{"formula": "transition state for diffusion of O into the Ru/Si-terminated CsCl-type RuSi(110) surface", "case": "most weakly bound O adatom at a coverage of 9.6 atoms/nm² (7 per cell), the rest remaining adsorbed, between its most stable surface site and its most stable subsurface site within 2.15 Å of the surface", "xc": "rev-vdW-DF2", "remark": "the layer reconstructs the surface, and other reconstructions may be lower; a whole plane shifted sideways, so it may depend on the slab's size; rough, as the saddle is mainly a motion of other atoms; the saddle leads to a state with another adatom moved", "smaller of the two oxygen normal-mode frequencies transverse to the reaction path with the host immobilized [cm-1]": 328, "frequency ν of the stiffer of the two O vibrations perpendicular to the diffusion path, host held fixed [cm-1]": 491}